Simulation summary

Ir4CuGa3 (Fmmm, #69) | r²SCAN | cell volume per atom 13.5 Å^3/atom
Ti3VS8 (Immm, #71) | MACE-MPA-0 (machine-learned potential) | cell volume per atom 19.0 Å^3/atom
Mg3Lu4Co2 (P2/m) | GGA-PBEsol | cell volume per atom 21.6 Å^3/atom
MoNi2Si3 (Pmc21, #26) | r²SCAN | cell volume per atom 12.8 Å^3/atom
Ti3InN (C2/m, #12) | PET-OMAD-S (machine-learned potential) | cell volume per atom 14.7 Å^3/atom
Ag3Au5Al6 (Amm2, #38) | GGA-PBEsol | cell volume per atom 16.2 Å^3/atom
CdHgZn2Te4 (Cm, #8) | Stillinger-Weber (force field) | cell volume per atom 31.0 Å^3/atom
AgInSn2 (P4/mmm, #123) | MACE-MPA-0 (machine-learned potential) | cell volume per atom 25.3 Å^3/atom
LiZrSe2 (P-3m1, #164) | r²SCAN | cell volume per atom 20.2 Å^3/atom
Nb8Fe (Fmmm, #69) | MEAM (force field) | cell volume per atom 17.2 Å^3/atom
NbCo (P21/m) | r²SCAN | cell volume per atom 14.2 Å^3/atom
Cd2SPo (I-42d, #122) | r2SCAN+rVV10 | cell volume per atom 30.8 Å^3/atom
Cu2SnTe3 (Cm, #8) | BEEF-vdW | cell volume per atom 30.5 Å^3/atom
Tl3AgAl2F10 (Pmm2, #25) | rev-vdW-DF2 | cell volume per atom 19.1 Å^3/atom
La2Co4SiGeN2 (Amm2, #38) | HSE (remark: doubtful) | cell volume per atom 14.9 Å^3/atom
In2BiSe2S2 (Imma, #74) | SevenNet-0 (machine-learned potential) | cell volume per atom 28.4 Å^3/atom